First-principles data

DFT-r2SCAN run on a-InGaZnO₄ model prepared by cooling at 3 K/ps, O atom (bonded to 1 In and 2 Ga; 2.55 Å from the defect) at an O vacancy holding two H (charge 0; as two H on metals; the missing O was bonded to 3 In and 1 Zn; nearest metals Zn at 1.9 Å, In at 2.2 Å, In at 2.2 Å, In at 2.3 Å and Ga at 3.1 Å) (remark: not checked against measurements; a learned potential made the glass; with the core hole its sign may differ) finished: initial-state O 1s binding-energy shift (relative to its element's mean in the defect-free film) = -0.38 eV, initial-state O 1s binding-energy shift (relative to the same atom without the defect) = 0.02 eV
DFT-r2SCAN run on amorphous In-Ga-Zn oxide (In:Ga:Zn = 1:1:2), O atom (bonded to 2 In and 2 Zn; 3.78 Å from the defect) at interstitial H (charge -1; as a hydroxyl; nearest metals Zn at 2.5 Å, Zn at 2.6 Å, Ga at 2.9 Å, In at 3.4 Å and Ga at 3.5 Å) (remark: not checked against measurements; a learned potential made the glass; metals trap two of the electrons, and in HSE06 such forms are almost never as stable as charge +1; without the cell's charged background, about 0.2 eV higher per unit of positive charge; with the core hole its sign may differ) finished: initial-state O 1s binding-energy shift (relative to its element's mean in the defect-free film) = 0.34 eV, initial-state O 1s binding-energy shift (relative to the same atom without the defect) = 0.25 eV
DFT-r2SCAN run on amorphous phase of In-Ga-Zn-O with 1:3:2 cation stoichiometry, O atom (bonded to 1 In and 2 Ga; to 2 In and 2 Ga without the defect; 2.59 Å from the defect) at an O vacancy holding one H (charge -1; as H on metal; the missing O was bonded to 2 In, 1 Ga and 1 Zn; nearest metals In at 2.0 Å, In at 2.2 Å, Ga at 2.2 Å, Zn at 2.3 Å and Ga at 3.5 Å) (remark: not checked against measurements; a learned potential made the glass; metals trap two of the electrons, and in HSE06 such forms are almost never as stable as charge +1; without the cell's charged background, about 0.2 eV higher per unit of positive charge; with the core hole its sign may differ) finished: initial-state O 1s binding-energy shift (relative to its element's mean in the defect-free film) = 0.02 eV, initial-state O 1s binding-energy shift (relative to the same atom without the defect) = -0.12 eV
DFT-r2SCAN run on glassy Ga₂O₃, O atom (bonded to 3 Ga; 2.99 Å from the defect) at an O vacancy holding one H (charge -1; as H on metal; the missing O was bonded to 3 Ga; nearest metals Ga at 1.5 Å, Ga at 1.7 Å, Ga at 2.2 Å, Ga at 2.9 Å and Ga at 3.4 Å) (remark: not checked against measurements; a learned potential made the glass; metals trap two of the electrons, and in HSE06 such forms are almost never as stable as charge +1; includes a lasting rearrangement of the glass; without the cell's charged background, about 0.2 eV higher per unit of positive charge; with the core hole its sign may differ) finished: initial-state O 1s binding-energy shift (relative to its element's mean in the defect-free film) = 0.16 eV, initial-state O 1s binding-energy shift (relative to the same atom without the defect) = -0.17 eV